formula, symmetry, case, method, remark, total magnetic moment per cell [Bohr magnetons], max. atomic spin moment m_s [Bohr magnetons]
trigonal Cd₉Al₂Zn₁₃O₂₄, P31m, middle pair, SOGGA, "doubtful: the moment doesn't fit the electron count, so bands are partly filled on this k-mesh", 0.863, 0.026
trigonal KNaTeBr₆, P312, "neutral native bromine interstitial (Brᵢ), cell size N_atoms = 27", PBEsol, -, 1, 0.465